First-principles data

With binary-encounter-Bethe (BEB) theory on G0W0 levels//ωB97X-D3(BJ), we obtain for gaseous CF4 (name: carbon tetrafluoride) (remark: not checked against measurements) a total electron-impact ionization cross section at 20 eV of 0.416 Å², a total electron-impact ionization cross section at 30 eV of 2.10 Å², a total electron-impact ionization cross section at 50 eV of 4.27 Å², a total electron-impact ionization cross section at 70 eV of 5.31 Å², a total electron-impact ionization cross section at 100 eV of 5.88 Å² and a total electron-impact ionization cross section at 200 eV of 5.62 Å².